Calculated properties

Crystal, Space group, System, Functional, Remark, Result
"Ge(100)-2×1 surface saturated with H–Ge–Ge–OH dimers, all oriented the same way within a row", -, "C atom (in C2H5Zn; bonded to 2 H, C and Zn) of reacted ZnEt2 (split into C2H6OZn (with OH from the slab, on O) and C2H5 (on Ge)), adsorbed at an areal density of 0.78/nm²", r2SCAN on r2SCAN+rVV10 geometries, other products may be lower, "atoms-in-molecules (AIM) charge on C in the ground state -0.28 e; QTAIM charge of C in the presence of the core hole, including the hole's charge -1.11 e; ΔN_Bader of the adsorbate (core-hole state minus ground state, overestimates charge transfer) 0.21"
"hydroxylated monoclinic HfO₂(-111) surface (2.3 terminal OH/nm², 2.3 bridging OH/nm²)", -, "C atom (in C7H11NZr; bonded to H, 2 C and Zr; one of 5 alike) of the adsorbed product of the step O-H* + O-Zr(C5H5)(NMe2)2* → (O)2Zr(C5H5)(NMe2)* + HNMe2 (earlier: ZrCp(NMe2)3 binds at O-H and loses NMe2 as HNMe2), adsorbed at an areal density of 0.76/nm²", r2SCAN on r2SCAN+rVV10 geometries, the product may have lower forms, "atoms-in-molecules (AIM) charge on C in the ground state -0.15 e; QTAIM charge of C in the presence of the core hole, including the hole's charge -1.27 e; ΔN_Bader of the adsorbate (core-hole state minus ground state, overestimates charge transfer) 0.20; difference between the highest and lowest initial-state C 1s shifts of like atoms 0.27 eV"
"Si₃H₈* → SiH₃SiHSiH₃* + H* on O-precovered, Si-terminated Mo₃Si(110) (17.0 O/nm²)", -, surface cell area 1.35 nm², r2SCAN+rVV10//rev-vdW-DF2, "the same calculation in rev-vdW-DF2 missed its lab check on clean surfaces' barriers; the layer has a lower arrangement that the search missed; the saddle has no imaginary mode on a rigid slab; the surface itself rearranges; counts from the reactant's rearranged layer; the top may be too high, as its layer is in a higher form than the reactant's; the search may have missed a lower arrangement of the layer; may include a further rebuilding of the surface; it binds differently on the clean surface", "ΔEa,app (covered − clean), with gas-phase reference states 2.57 eV"
"Al₂O₃(1-102) (α phase, clean surface)", -, "ordered monolayer of the carboxylic acid C19H38O2 (R-COOH → RCOO* + H*, R = octadecyl, H* on a surface anion), coverage 2.74 molecules nm⁻², 2 per surface cell", rev-vdW-DF2, -, "total number of gauche linkages in the tails 0 per cell; average number of bonds between adsorbate and surface, Nb 2 per molecule; average distance from the adsorbate's O to the surface Al atoms it is bonded to 1.91 angstrom"
C_Si near the 4H-SiC(1-100)/SiO₂ interface, -, "0.3 Å into the amorphous SiO2 from interface 1, at a site bonded to 1 C + 3 O, Fermi level at the VBM of 4H-SiC, against graphite and Si", r²SCAN, one site in one model; includes a wider rearrangement of the stack; involves a charge that breaks a bond of the interface's own; not checked against measurements, formation energy of the -2 charge state 10.11 eV
amorphous In-Ga-Zn-O (In:Ga:Zn = 1:3:2), -, "Ga atom (bonded to 4 O at 1.81 to 1.87 Å) (the lower in coupling of 2 such), melt-quench model no. 8, without defects", r²SCAN, such values missed their lab check; a learned potential made the glass, ⁷¹Ga quadrupolar coupling constant C_Q -14.5 MHz; EFG asymmetry parameter η 0.50
ZrC, Fm-3m, Ti on Zr's site, r²SCAN, not checked against measurements, solution energy of Ti relative to bulk Ti and bulk Zr 0.62 eV
interstitial O near the interface of amorphous HfO2 on amorphous In2O3, -, "6.8 Å into the amorphous In2O3 from interface 1, bonded to 1 In + 2 O at charge +2, bonded to 4 In at charge -2", HSE06, one site in one model; a metastable level; the glass itself may hold the carrier; the defect moves or rebonds away from this site; its depth differs with its charge; this method missed its lab check, "defect level (+2/+1) above EV of a-In₂O₃ 1.86 eV; Ec − E(+2/+1), amorphous In₂O₃ 0.18 eV; defect level (+2/+1) above EV of a-HfO₂ 2.09 eV; Ec − E(+2/+1), amorphous HfO₂ 3.46 eV"
W, Im-3m, "free-standing 1.12 nm thick (110) film, 5 atomic layers, with 7 N atoms/nm² adsorbed in an ordered layer on the top face", PBEsol on rescaled r2SCAN geometries, -, DOS at EF per conductor atom 0.604 states/(eV atom)
β-Ga2O3, C2/m, "S on O's site, on the O site with 3 Ga neighbours at a mean 1.91 Å, net spin 0 μB at charge +4 and 1 μB at charge +3, in a metastable form at charge +4", DD-r2SCAN, "it has rearranged away from the named sites; the same atoms are lower as another defect; a lower electronic state was found; one charge is never the lowest (negative U); one vibration describes it poorly; from an extrapolated curve; such barriers missed their lab check, and real ones can be far lower", "classical barrier for electron capture at charge state +4 (configuration-coordinate diagram) 0.02 eV; Eb (Marcus), electron capture, q = +4 0.00 eV"
Pt-Al compound Pt₂Al₃, P-3m1, "substrate-free layer, 0.85 nm thick, parallel to the (01-12) plane, 12-layer slab at 300 K, current in the [01-1-1] direction", r²SCAN, not checked against measurements, width-normalised ballistic conductance for a chemical potential shift of -0.2 eV 3.84 G₀/nm; width-normalised ballistic conductance for a chemical potential shift of -0.1 eV 3.72 G₀/nm; width-normalised ballistic conductance for a chemical potential shift of +0.1 eV 3.07 G₀/nm; width-normalised ballistic conductance for a chemical potential shift of +0.2 eV 2.62 G₀/nm
silicon-rich hydrogenated amorphous silicon nitride (SiN:H) with 13% H (modelled as Si52N56H16), -, "reaction Si-H + H2 → Si-H + H2 of one molecule with one Si-H bond, at one 1.49 Å bond picked as typical, with the attacked Si bonded to 1 H, 1 N and 2 Si, and the leaving H to 1 Si", r2SCAN+rVV10, "barely checked against measurements; the glass is a bond-switching model; other bonds change too; probably about 0.2 eV too low, to judge by coupled cluster on molecules", saddle-point energy (isolated molecule + pristine glass taken as zero) 2.52 eV; transition-state energy above the molecule's lowest state beside the bond 2.10 eV